First-principles data

crystal  space group  system  functional  remark  net spin on the atom (in its Voronoi cell) [electrons]
monoclinic zirconium(IV) oxide  P2<sub>1</sub>/c, #14  Ni substituting for Zr, charge +2, spin 1, about C1 symmetry, nucleus: O with 3 Zr at 2.03 to 2.21 Å, 2.79 Å from the atom with the most spin  r²SCAN on HSE06 geometries  a lower, rearranged state exists  0.060
4H-carborundum  -  Sc substituting for Si adjacent to P substituting for Si, 4H polytype, charge +1, spin 1/2, on the quasi-cubic site of Si and the quasi-cubic site of Si, about C1 symmetry, nucleus: P with 4 C at 1.75 to 1.83 Å, part of the defect, 5.14 Å from the atom with the most spin  DD-PBE0 on HSE06 geometries  -  0.000
cubic yttrium sesquioxide  -  Ti substituting for Y, charge +2, spin 1/2, on the Y site with 6 O at a mean 2.28 Å, about C1 symmetry, nucleus: Y with 6 O at 2.21 to 2.39 Å, 2.32 Å from the atom with the most spin  r²SCAN on HSE06 geometries  -  -0.008
monoclinic hafnium(IV) oxide  P2<sub>1</sub>/c, #14  Si substituting for Hf adjacent to S substituting for O, charge +1, spin 1/2, on the O site with 4 Hf at a mean 2.20 Å, about C1 symmetry, nucleus: S with 1 Si at 2.18 Å, 1 O at 2.35 Å and 3 Hf at 2.57 to 2.76 Å, part of the defect and with the most spin  DD-PBE0 on HSE06 geometries  this charge is never the stable one  0.485
diamond cubic elemental silicon  -  interstitial Mn atom adjacent to substitutional Au, charge +1, spin 3/2, about C3v symmetry, nucleus: Mn with 9 Si at 2.51 to 2.77 Å and 1 Au at 2.57 Å, part of the defect and with the most spin  PBEsol on HSE06 geometries  may be spin-contaminated; sensitive to the k-mesh  2.936
ordered Hf<sub>0.5</sub>Zr<sub>0.5</sub>O<sub>2</sub>  Pc, #7  W substituting for Hf adjacent to La substituting for Hf, polar orthorhombic phase, Hf and Zr in alternate (001) planes, charge -2, spin 3/2, about C1 symmetry, nucleus: Zr with 7 O at 2.05 to 2.31 Å, 3.46 Å from the atom with the most spin  DD-PBE0 on HSE06 geometries  -  0.014
β-trisilicon tetranitride  -  Ir substituting for Si, charge 0, spin 1/2, about Cs symmetry, nucleus: Si with 4 N at 1.71 to 1.72 Å, 3.14 Å from the atom with the most spin  r²SCAN on HSE06 geometries  -  0.007